[DFT-PBEsol] a single Ru adatom on Cu(111) with In in a quarter of its top layer (remark: not checked against measurements; functionals disagree on its spin; the added element's arrangement is assumed): surface migration energy by the hopping mechanism, easiest direction = 0.702 eV, activation energy for adatom exchange with a surface atom = 0.918 eV
[r2SCAN with HSE06 band edges + a polaron self-interaction correction] zirconium oxide (P42/nmc), interstitial magnesium (remark: a lower state may be missing): zero-phonon line for hole capture in charge state +1 = 5.02 eV, reorganisation energy λ for hole capture by a centre of charge +1 = 0.91 eV, average phonon energy for hole capture in charge state +1 = 68 meV, lower-bound estimate of the Huang–Rhys parameter S for hole trapping in charge state +1 = 13.4, classical barrier height E_b for nonradiative h⁺ capture at q = +1 = 4.64 eV, emission FWHM at 300 K for hole capture in charge state +1 = 0.63 eV
[HSE06 ΔSCF on r2SCAN+rVV10 geometries] β-Si3N4 (0001) facet functionalized with NH2 at 6.0/nm² and NH at 6.0/nm², C atom (in C4H12NSi; bonded to 3 H and C; one of 3 alike) of the adsorbed product of the step N-H* + SiH2(NHtBu)2 → N-SiH2(NHtBu)* + tBuNH2, coverage 0.67 per nm² (remark: not checked against measurements; the product may have lower forms): core-level C 1s binding-energy shift (relative to C bonded to 3 H and C in gaseous SiH2(NHtBu)2) = -0.86 eV
[ωB97M-V//r2SCAN+rVV10] OH-covered amorphous InGaZnO4 (6.9 nm⁻²), etch step *Ga + *OH + HCl(g) → *Ga-Cl + H2O(g) (HCl turning OH into H2O, with its Cl going to Ga), 1.16 nm² cell (remark: not checked against measurements; one patch of a glass that a learned potential made; the surface is metastable, as it has a lower form): adsorption energy before reaction (negative if bound) = -0.38 eV, overall reaction energy, separated reactants to separated products = -0.78 eV, E(adsorbed products) − E(separated reactants) = -1.41 eV, E_des of the gaseous product = 0.63 eV